Relaxed structures from a DFT study of C on O's site next to In on Hf's site in HfO2 (P21/c); on the O site with 3 Hf at 2.04 to 2.14 Å

They can include metastable forms, forms that only their symmetry keeps from distorting, and reference structures, such as a clean host or a free molecule. Many lattices were held, and may come from another functional. Learned potentials proposed many of the starting structures, and made any amorphous part.

A supercell with the defect (1 C, 47 Hf, 1 In and 95 O atoms, charge +3), relaxed in r2SCAN:
144
Lattice="-4.2489 10.3633 -5.2169 4.2489 10.3633 5.2169 11.0918 -5.1816 -5.2374" pbc="T T T"
Hf 7.612 5.197 -8.864
O 6.177 6.475 -7.898
O 6.669 9.027 -7.756
O 6.652 3.843 -7.723
O 8.686 6.416 -7.449
O 8.488 0.873 -7.024
O 3.339 6.056 -7.007
O 8.422 11.277 -6.995
Hf 5.102 10.145 -6.769
Hf 5.029 4.969 -6.72
Hf 7.288 2.351 -6.302
Hf 2.191 7.591 -6.325
Hf 7.269 7.587 -6.31
O 3.903 3.42 -6.053
O 8.957 3.571 -6.063
O -1.183 8.618 -6.056
O 9.037 8.651 -6.074
O 9.113 -1.757 -6.043
O 3.917 8.657 -6.031
O 5.729 1.237 -5.354
O 10.825 1.265 -5.366
O 0.618 6.49 -5.356
O 5.723 6.447 -5.323
O 10.851 6.43 -5.342
O 5.696 11.61 -5.339
O 10.849 11.642 -5.32
O 6.209 3.924 -5.14
O 6.251 9.091 -5.14
O 1.091 9.257 -5.137
O 8.124 6.788 -4.576
O 8.053 1.719 -4.451
O 2.894 12.06 -4.515
O 2.905 6.966 -4.394
O 8.006 12.082 -4.411
Hf 4.644 2.792 -4.156
Hf 9.759 2.825 -4.163
Hf -0.451 8.002 -4.162
Hf 9.788 7.983 -4.155
Hf 9.703 13.125 -4.151
Hf 9.803 -2.375 -4.145
Hf 4.66 7.989 -4.142
Hf 4.638 13.16 -4.137
Hf 6.877 0.183 -3.753
Hf 1.756 5.419 -3.752
Hf 11.953 0.274 -3.706
Hf 6.886 5.384 -3.732
Hf 11.993 5.4 -3.706
Hf 1.84 10.587 -3.654
Hf 6.859 10.561 -3.694
Hf 11.983 10.584 -3.702
Hf 6.876 15.758 -3.716
O 8.619 -0.889 -3.457
O 3.499 4.367 -3.495
O -1.627 9.585 -3.473
O 8.576 4.284 -3.412
O 3.5 9.488 -3.399
O 8.577 9.452 -3.432
O 3.399 14.607 -3.407
O 8.6 14.68 -3.41
In -1.095 12.929 -3.298
O 5.329 1.309 -2.784
O 10.371 1.368 -2.737
O 0.197 6.511 -2.747
O 5.293 6.501 -2.723
O 10.442 6.525 -2.731
O 5.294 11.685 -2.728
O 10.405 11.699 -2.725
O 5.301 16.859 -2.745
O 0.695 3.856 -2.563
O 0.335 11.584 -2.609
O 5.785 -1.349 -2.532
O 5.812 3.852 -2.538
O 10.903 3.871 -2.525
O 0.663 8.997 -2.499
O 5.809 8.999 -2.511
O 10.919 9.035 -2.497
O 5.772 14.199 -2.528
O 0.642 14.239 -2.386
O 7.643 0.847 -1.872
O 7.646 6.094 -1.876
O 2.461 5.954 -1.771
O 12.769 6.059 -1.815
O 7.6 11.206 -1.801
O 2.597 11.259 -1.788
O 2.484 16.402 -1.825
O 2.428 0.811 -1.729
Hf 4.196 -0.22 -1.591
Hf 4.243 5.031 -1.624
Hf 4.231 15.343 -1.555
Hf -0.887 4.993 -1.543
Hf 9.35 4.995 -1.545
Hf -0.812 10.125 -1.515
Hf 4.261 10.127 -1.509
Hf 9.327 10.123 -1.538
Hf -0.919 15.416 -1.471
Hf 1.262 2.416 -1.26
Hf 6.542 2.364 -1.215
Hf 11.498 2.397 -1.098
O 3.239 3.182 -1.061
Hf 1.337 7.538 -1.093
Hf 6.454 7.529 -1.066
Hf 11.583 7.566 -1.1
Hf 1.364 12.75 -1.058
Hf 6.426 12.727 -1.1
Hf 1.338 17.921 -1.091
O 8.138 3.513 -0.81
O 13.236 3.47 -0.814
O 3.07 8.598 -0.831
O 8.152 8.625 -0.798
O 3.056 13.846 -0.799
O 4.722 1.481 -0.305
O 4.89 6.342 -0.1
O 10.018 6.445 -0.125
O 4.876 11.607 -0.096
O 0.074 1.271 0.004
C 4.061 2.709 -0.03
O 5.106 3.715 0.019
O 0.368 3.899 0.083
O 10.442 3.927 0.106
O 0.251 9.104 0.093
O 5.364 9.078 0.119
O 10.485 9.08 0.087
O 5.363 14.32 0.072
O 0.198 19.434 0.101
O 0.234 14.292 0.162
O 7.177 6.837 0.809
O 12.369 6.868 0.784
O 2.034 6.957 0.815
O 2.077 12.09 0.821
O 7.153 12.102 0.845
O 2.069 17.303 0.821
Hf 3.781 13.192 1.049
Hf 3.782 7.973 1.085
Hf 8.887 7.953 1.068
Hf 5.987 10.556 1.515
Hf 5.93 5.322 1.58
O 2.577 4.51 1.836
O 2.63 9.491 1.817
O 7.712 9.494 1.783
O 2.621 14.695 1.8
O 4.423 6.538 2.518
O 4.407 11.721 2.51
O 4.924 9.035 2.723
Hf 3.349 10.112 3.69
